Computed values

Q: What does r²SCAN give for SnCdSe2 (P3m1)?
A: The ρ is 4.942 g cm⁻³, the avg. NN distance r$_{NN}$ is 2.728 Å, the lattice parameter a is 4.308 Å, the cell length c is 24.40 Å and the average Sn-site bond length (4 nearest neighbors) is 2.927 Å.